## in-diffusion of P at Si/Ti-terminated C54-TiSi₂(131), a < b < c convention, 1.4 P nm⁻², incorporation from the most stable surface site into the most stable subsurface site at depth ≤ 2.15 Å
RPBE + harmonic transition-state theory on rescaled rev-vdW-DF2 geometries and vibrations results
remark: not checked against measurements; the saddle leads to a state with a displaced host atom
log10 of the rate constant in s⁻¹ (200 °C): -28.9
log10 of the rate constant in s⁻¹ (300 °C): -21.7
log10 of the rate constant in s⁻¹ (400 °C): -16.6